First-principles data

[r2SCAN+rVV10] amorphous La2Si2O7, reaction La-O + NH3 → La-NH2 + H-O of one molecule with one La-O bond, at one 2.68 Å bond picked as typical, with the attacked La bonded to 7 O, and the leaving O to 1 Si and 3 La at angles of 88°, 102° and 105° to the bond, with the molecule beside it, before it reacts (remark: a learned potential made the glass; other bonds change too): distance from the attacked La to the leaving O = 5.16 Å, distance from the attacked La to the molecule's N = 2.42 Å, distance from the molecule's N to the transferred H = 1.02 Å, distance from the leaving O to the transferred H = 2.29 Å